Simulation summary

vdW-DF2 run on O atom adsorbed on the clean Re(0001) surface, adsorbate surface density 0.95 × 10¹⁸ m⁻² finished: shortest interfacial O-Re bond, adsorbate O to substrate Re = 2.07 Å